Simulation summary

According to r2SCAN+D4, monoclinic ordered K₀.₄Li₀.₆Br(010) in C2/m (6.3 Å film) has an electron affinity of 1.4 eV.